DFT results

| formula | case | method | remark | height of N above the clean surface's top atoms [Å] | distance from N to the nearest Si [Å] | distance from N to the nearest Co [Å] | distance from N to the nearest other N of the layer [Å] | Bader charge of N [e] |
|---|---|---|---|---|---|---|---|---|
| atomic N on the Co/Si-terminated CoSi(100) surface | the most weakly bound atom of an adsorbed layer of 5.1 N atoms/nm² (4 per cell), with the others left on the surface, most stable site | rev-vdW-DF2 | metastable, as a structure with two adatoms bonded lies lower | 0.60 | 1.72 | 2.06 | 4.42 | -1.78 |